Calculated properties

Cs2KMnF6 (I4/mmm)
functional: r2SCAN+SOC
magneto-crystalline anisotropy energy density K_MCA: 0.64 MJ/m³
E_MAE: 0.74 meV per magnetic atom
μ₀H_a: 6.4 T
magnetic hardness parameter κ: 3.57
upper limit of the energy product: 13 kJ/m³
spin magnetization: 0.25 T

TiNb4Rh5 (P4/mmm, #123)
functional: DFT (r2SCAN)
σ_abs/V for a small spherical nanoparticle in water at λ = 400–700 nm: 10 μm²/μm³
σ_abs/V for a small spherical nanoparticle in water at λ = 700–1350 nm: 4.6 μm²/μm³